Computed values

formula; symmetry; functional; N(EF) [per eV per atom]
AuAg5Pd6; C2/m; r²SCAN; 0.50
NiGd3; Pnma; r²SCAN; 1.01
LaCo4B; P6/mmm; r²SCAN; 0.56
Zn2Au4ScCa; R-3m; r²SCAN; 0.44